Calculated properties

TiRh₄Al₃ (P4/mmm) | HSE06 | lowest optical-branch frequency at the BZ center (negative for an imaginary mode) 132.4 cm^-1
Y₃HfO (Pm-3m) | PBEsol | computed E_gap 0.00 eV
8H-SiC (P63mc), at 7.5 GPa | HSE06 | computed E_gap 2.68 eV [observed: SiC (8H, P63mc) at ambient pressure: band gap 2.86 eV (indirect, exciton gap)]
Ca2Pd3Si (R-3m) | PBEsol | computed E_gap 0.00 eV
ZrAuZn (P6₃/mmc) | r2SCAN | ρ(300 K) 26.5 μΩ-cm
Sb₂Se₂Te (R-3m), uniaxial strain ε = -3% along [0001] | rev-vdW-DF2 | a 4.191 angstrom | c lattice constant 28.12 angstrom | ρ 6.164 g cm⁻³ | average distance from each atom to its closest neighbor 2.906 angstrom | shortest center-to-vertex distance in the Sb coordination polyhedron 2.842 angstrom | longest Sb bond length in the first coordination shell 3.162 angstrom [observed: unstrained Sb2Se2Te (tetradymite type, R-3m): a = 4.115 Å]
NbWRu₆Si₄ (I4/mmm) | mBEEF | density of states N(E) averaged over approximately E_F ± 0.4 eV 0.442 states/eV per atom
HgZnGe2Bi4 (I-4) | HSE06 | computed E_gap 0.00 eV